crystal & case & method & remark & result \\
\hline
hydroxylated α-cristobalite SiO$_{2}$(101) (single silanols, 4.9 OH/nm²) & reaction O-Zr(C5H5)(OH)2* + H2O → O-Zr(OH)3* + CpH (co-reactant's ligand exchange; following O-H* + ZrCp(NMe2)3 → O-Zr(C5H5)(NMe2)2* + HNMe2 and then O-Zr(C5H5)(NMe2)2* + H2O → O-Zr(C5H5)(NMe2)(OH)* + HNMe2 and then O-Zr(C5H5)(NMe2)(OH)* + H2O → O-Zr(C5H5)(OH)2* + HNMe2; the grafted Zr is bonded to one O of the surface), periodic cell with a 1.63 nm² cross section & rev-vdW-DF2//r2SCAN+rVV10 & not checked against measurements & initial-state adsorption energy ΔE$_{ads}$ (negative if energetically favourable) -0.68 eV; overall reaction energy ΔE (isolated reactants → isolated products) 0.28 eV; reaction energy ΔE at the best site sampled, with reactants and products at infinite separation 0.22 eV; E(adsorbed products before desorption) − E(separated reactants) -0.22 eV; desorption energy of the gas-phase product 0.50 eV \\
Ge(110), with one H on each top Ge atom & etch step (*Ge)(*GeH)2Ge• + CH2F2(g) → (*Ge)(*GeH)2GeF + CH2F(g) (the dangling bond taking F from CH2F2), 1.36 nm² cell & RPBE//r2SCAN+rVV10 & not checked against measurements & binding energy of the reactant to the surface (negative if bound) 0.07 eV; overall reaction energy (isolated reactants to isolated products) 0.44 eV; ΔE$_{rxn}$ from isolated reactants to adsorbed products (before desorption) 0.53 eV; desorption energy of the gas-phase product -0.09 eV \\
fluorinated anatase TiO$_{2}$(001) with 4.7 terminal F per nm² & etch step HCl(g) → Cl (on 1 Ti) + H (on 1 O), with the surface's Ti-F formed (HCl splitting its H-Cl bond, starting over Ti and O), lateral cell area of 1.28 nm² & r2SCAN+rVV10 & not checked against measurements & initial-state adsorption energy E$_{ads}$ (negative values indicate binding) -0.27 eV; reaction energy from the separated reactants to the product -0.68 eV \\
β-Si$_{3}$N$_{4}$(0001) surface with 6.0 NH$_{2}$/nm² and 6.0 NH/nm² & reaction N-H* + AlMeCl2 → N-AlCl2* + CH4 (first ligand exchange), periodic cell with a 1.50 nm² cross section & RPBE//r2SCAN+rVV10 & not checked against measurements & initial-state adsorption energy ΔE$_{ads}$ (negative if energetically favourable) -1.03 eV; overall reaction energy ΔE (isolated reactants → isolated products) -0.87 eV; reaction energy ΔE at the best site sampled, with reactants and products at infinite separation -1.36 eV; E(adsorbed products before desorption) − E(separated reactants) -0.66 eV; desorption energy of the gas-phase product -0.20 eV \\
fluorinated wurtzite ZnO(10-10), with 11.9 F per nm² & ligand transfer F* + Sn(CH3)4 → CH3* + SnF(CH3)3, which hands CH3 to a top Zn atom (originally bonded to 4 F and 1 O), 1.34 nm² cell & RPBE//r2SCAN+rVV10 & not checked against measurements; the surface is metastable, as it has a lower form & initial-state adsorption energy E$_{ads}$ (negative values indicate binding) 0.49 eV; overall reaction energy, separated reactants to separated products 0.55 eV; energy of reaction from the isolated reactants to the adsorbed products, without desorption 0.69 eV; product desorption energy -0.14 eV; ΔE$_{r}$ between separated reactants and separated products, surface in its lowest-lying structure found 0.11 eV \\
HfF$_{4}$(-111) surface & ligand transfer F* + AlCl(CH3)2 → Cl* + AlF(CH3)2, which hands Cl to a top Hf atom (originally bonded to 6 F), lateral cell area of 1.78 nm² & HSE06-D3(BJ)//r2SCAN+rVV10 & not checked against measurements & initial-state adsorption energy E$_{ads}$ (negative values indicate binding) -1.64 eV; overall reaction energy, separated reactants to separated products -0.03 eV; energy of reaction from the isolated reactants to the adsorbed products, without desorption -1.57 eV; product desorption energy 1.54 eV \\
Si$_{0.5}$Ge$_{0.5}$(100) with mixed Si-OH/Ge-H dimer termination, on alternate sides of the row & etch step (*GeH)(*Si)2Si(OH) + HBr(g) → (*GeH)(*Si)SiBr(OH) + *SiH (HBr breaking the Si-Si back bond), initial Si coordination: O at 1.66, Si at 2.35, Si at 2.37, Ge at 2.47 Å, lateral cell area 1.22 nm² & HSE06-D3(BJ)//r2SCAN+rVV10 & not checked against measurements; one random arrangement of the alloy & initial-state adsorption energy E$_{ads}$ (negative values indicate binding) -0.50 eV; reaction energy from the separated reactants to the product, at the best site found -0.67 eV \\
hydroxylated α-Al2O3(0001), with 15.3 bridging OH per nm² & reaction (O)2Al(OiPr)* + H2O → (O)2Al(OH)* + iPrOH (co-reactant's ligand exchange; following O-H* + AlMe2(OiPr) → O-AlMe(OiPr)* + CH4 and then O-H* + O-AlMe(OiPr)* → (O)2Al(OiPr)* + CH4; the grafted Al is bonded to two O and one OH of the surface), 1.37 nm² cell & ωB97M-V//r2SCAN+rVV10 & not checked against measurements & binding energy before reaction (negative if bound) -0.74 eV; reaction energy ΔE, separated reactants → separated products 0.17 eV; energy of reaction from isolated reactants to adsorbed products, before any product desorbs 0.00 eV; desorption energy of the gaseous product 0.18 eV \\
monoclinic HfO$_{2}$(-111) with hydroxyl coverages of 2.3 OH/nm² (terminal) and 2.3 OH/nm² (bridging) & reaction O-Sn(NMe2)3* + H2O → O-Sn(NMe2)2(OH)* + HNMe2 (co-reactant's ligand exchange; following O-H* + Sn(NMe2)4 → O-Sn(NMe2)3* + HNMe2; the grafted Sn is bonded to two O of the surface), 1.31 nm² slab cell & rev-vdW-DF2//r2SCAN+rVV10 & not checked against measurements & binding energy before reaction (negative if bound) -1.19 eV; reaction energy ΔE, separated reactants → separated products -0.38 eV; energy of reaction from isolated reactants to adsorbed products, before any product desorbs -0.77 eV; desorption energy of the gaseous product 0.38 eV \\
clean GaAs(110), strained by −3.0% in its plane & reaction Ga(CH3)3(g) → Ga(CH3)2* + CH3* (dissociative adsorption; Ga(CH3)2 goes to the As atom and CH3 to the Ga atom) at two bonded surface atoms (bare Ga and bare As), 1.27 nm² cell & HSE06-D3(BJ)//r2SCAN+rVV10 & not checked against measurements & binding energy before reaction (negative if bound) -1.11 eV; reaction energy relative to the separated reactants -1.56 eV \\
otherwise H-covered diamond(001)-2×1 & reaction PH3(g) → PH2* + H* (dissociative adsorption) at the two atoms of one dimer (bare C and bare C), 1.01 nm² slab cell & HSE06-D3(BJ)//r2SCAN+rVV10 & not checked against measurements & binding energy before reaction (negative if bound) -0.27 eV; reaction energy relative to the separated reactants -3.39 eV \\
Si(110):F (1 F per top Si) & etch step F2(g) → F (on a further Si) + F (on the site's neighbour Si), with the surface's Si-Si parted (the first reaction of F2 near the Si-Si chain bond of (*Si)(*SiF)2SiF), periodic slab with a lateral area of 1.25 nm² & HSE06-D3(BJ)//r2SCAN+rVV10 & not checked against measurements & binding energy of the reactant to the surface (negative if bound) -0.04 eV; reaction energy from separated reactants to product -6.65 eV \\
otherwise bare GaN(10-10) & reaction H2(g) + C2H5* → H* + C2H6(g) (exchange with a surface group; the molecule's H atom bonds to the surface group's C atom, and the rest of the molecule stays on the surface) at a surface Ga atom, H on an adjacent N, 1.32 nm² surface cell & RPBE//r2SCAN+rVV10 & not checked against measurements & binding energy before reaction (negative if bound) 0.05 eV; reaction energy ΔE, separated reactants → separated products 0.00 eV; energy of reaction from isolated reactants to adsorbed products, before any product desorbs 0.15 eV; desorption energy of the gaseous product -0.15 eV \\
clean InAs(001)-β2(2×4) & reaction Ga(CH3)3(g) → Ga(CH3)2* + CH3* (dissociative adsorption) at the two atoms of one dimer (bare As and bare As), the dimer is a top one, 2.96 nm² cell & r2SCAN+rVV10 & not checked against measurements & binding energy before reaction (negative if bound) -0.71 eV; reaction energy relative to the separated reactants -1.33 eV \\
bare β-Ga2O3(010) & reaction NH3 → NH2* + H* (dissociative adsorption), 1.37 nm² cell & r2SCAN+rVV10 & not checked against measurements & binding energy before reaction (negative if bound) -2.01 eV; reaction energy relative to the separated reactants -2.55 eV; reaction energy at the most stable site found, from separated reactants to product -2.86 eV \\
chlorine-terminated Ge(001)-2×1 surface & reaction GeCl2(g) + Cl* → GeCl3* (insertion in a surface bond) at a surface Sn atom next to Ge, 2.56 nm² slab cell & ωB97M-V//r2SCAN+rVV10 with a CCSD(T) cluster correction & not checked against measurements & binding energy before reaction (negative if bound) -0.39 eV; reaction energy relative to the separated reactants -0.80 eV \\